First-principles data

Formula	Space group	Method	Result
MnV2S3	P63/mcm	r²SCAN	calculated density 4.32 g/cm³; formation energy with respect to competing phases 21 meV per atom; cohesive energy E<sub>c</sub> 4.79 eV per atom
InGa3As4	P-43m	r²SCAN	enthalpy of formation -0.42 eV per atom
orthorhombic Sc<sub>23</sub>SbTe<sub>12</sub>S<sub>24</sub>	#25	HSEsol	V/N 24.6 Å3/atom
tetragonal Ac<sub>2</sub>CuO<sub>4</sub>	#129	r²SCAN	G 62 GPa; E 161 GPa